Computed values

[HSE06 hybrid DFT] Cu16Cd8HfSn7Te32 (space group I-42m): computed band gap E_g = 0.80 eV
[G0W0 with spin-orbit coupling] zinc-blende InP (space group F-43m): computed band gap E_g = 1.60 eV [measured: band gap 1.35 eV (sphalerite, at Γ)]
[HSE06 with spin-orbit coupling] BiAl2S4 (space group P4/nnc): computed band gap E_g = 2.38 eV
[HSE06 hybrid DFT] bismuth indium oxide BiInO2 (space group Imma): computed band gap E_g = 0.00 eV
[HSE06 hybrid DFT] lanthanum thulium oxide LaTmO3 (space group Pnma) (remark: 4f levels left out): computed band gap E_g = 6.46 eV
[DD-r²SCANH with spin-orbit coupling] Sr3AlHO4 (space group I4/mcm): computed band gap E_g = 7.47 eV
[r2SCAN meta-GGA] WBe8Ge4Si3P16 (space group I-4): computed band gap E_g = 0.00 eV
[r2SCAN meta-GGA] intermetallic Au2ZnGa2 (space group P-3m1): computed band gap E_g = 0.00 eV
[DD-r²SCANH] calcium aluminum phosphide Ca3Al2P4 (space group C2/c): computed band gap E_g = 2.18 eV
[r²SCAN+rVV10] lithium lanthanum arsenide Li3LaAs2 (space group P-3m1): computed band gap E_g = 0.78 eV
[r2SCAN meta-GGA] T′-La2PdO4 (space group I4/mmm): computed band gap E_g = 0.00 eV
[r2SCAN meta-GGA] calcium zirconium osmium oxide Ca8Zr3OsO16 (space group C2/m): computed band gap E_g = 1.07 eV
[r2SCAN meta-GGA] Rh4Sb3Te5 (space group R3): computed band gap E_g = 0.00 eV
[r2SCAN meta-GGA] zirconium oxide Zr2O (space group P-31m): computed band gap E_g = 0.00 eV
[DD-RSH-CAM with spin-orbit coupling] Bi2Si3O9 (space group P63/m): computed band gap E_g = 6.50 eV
[HSE06 hybrid DFT] cesium bismuth selenide Cs3BiSe3 (space group P2_13): computed band gap E_g = 2.84 eV